Calculated properties

Compound & Symmetry & Theory & Mean electron effective mass [m_e] \\
\hline
Ba4BiScTi4O15 & Cmmm, #65 & r²SCAN & 1.40 \\